Computed values

r²SCAN gives Fe3Ni13 in Amm2 a magnetisation of 1.23 T and a spin polarisation at Fermi level of -70 %. r²SCAN gives HfZr2IrAu2Al3 in Amm2 a states at the Fermi level per eV per atom of its element (Hf 5d) of 0.73, a states at the Fermi level per eV per atom of its element (Zr 4d) of 0.77, a states at the Fermi level per eV per atom of its element (Ir 5d) of 0.28, a states at the Fermi level per eV per atom of its element (Au 5d) of 0.12 and a states at the Fermi level per eV per atom of its element (Al 3p) of 0.25. r²SCAN gives Nb2IrAl3 in P6_3/mmc a states at Fermi level with spin-orbit coupling of 0.50 per eV per atom and a cohesive energy with spin-orbit coupling of 5.68 eV/atom. r2SCAN+rVV10 gives Y4SnTe2S in Imma an electrons per atom (filled shells, Te 5s) of 1.6, a band centre from the Fermi level (filled shells, Te 5s) of -12.55 eV, an electrons per atom (filled shells, Te 5p) of 4.5, a band centre from the Fermi level (filled shells, Te 5p) of -4.19 eV, an electrons per atom (filled shells, S 3p) of 4.7 and a band centre from the Fermi level (filled shells, S 3p) of -5.25 eV. r²SCAN gives GdFe2Ge2 in I4/mmm an electrons per atom (filled shells, Ge 4s) of 1.4, a band centre from the Fermi level (filled shells, Ge 4s) of -9.32 eV, an electrons per atom (filled shells, Ge 4p) of 3.2 and a band centre from the Fermi level (filled shells, Ge 4p) of -3.30 eV. r²SCAN gives Zn2Ga8Sn in Cmmm a width of hyperbolic range of 0.00 eV and a mean interband ε2 from 800 to 2500 nm of 85. r²SCAN gives La2Ir3ZnSb4 in P-4m2 a permittivity at 633 nm (ε1) of 3.0 and a permittivity at 633 nm (ε2) of 15. r²SCAN gives ordered Pt2Ga0.5Al0.5 in Cmcm an electrons per atom (filled shells, Al 3p) of 2.1 and a band centre from the Fermi level (filled shells, Al 3p) of -4.88 eV. r2SCAN+rVV10 predicts that SrCuCmSe3 in Cmcm has an energy above hull of 0.0 meV/atom, a cohesive energy of 4.79 eV/atom, a density of 7.10 g/cm³, a net moment of 0.00 μB per formula unit and a formation energy with spin-orbit coupling of -1.725 eV/atom. r2SCAN+rVV10 gives C9H10AsNO4 in P-1 a shear modulus of 6.4 GPa, a Young's modulus of 16.9 GPa, a Poisson ratio of 0.32, a density of 1.87 g/cm³, a hydrostatic bulk modulus of 13.3 GPa and a universal anisotropy index of 5.1. r2SCAN+rVV10 shifted to the HSE06 gap predicts that PtSeO3 in P21/m has a refractive index at 589 nm (nearly perpendicular to the ab plane) of 2.15, a refractive index at 589 nm (at 5° from a) of 2.28 and a refractive index at 589 nm (along b) of 2.43. r²SCAN gives Ba2DyAg5S6 in C2/m (remark: 4f levels left out) a theoretical band gap of 1.6 eV.